According to GW (G₀W₀@r²SCAN), Li₃NbO₄ (lithium orthoniobate) (I-43m, cubic) has a calculated largest eigenvalue gap in the neighborhood of the Fermi level of 6.179 eV and a calculated highest occupied to lowest unoccupied eigenvalue gap of 6.179 eV.
According to MACE-MPA-0 (machine-learned potential), a neutral Ir vacancy in Zr-Ir-Co compound Zr₂IrCo₃ (R-3m, rhombohedral) (supercell size: 24 atoms, reference: pure elements) has an E_f of 3.39 eV.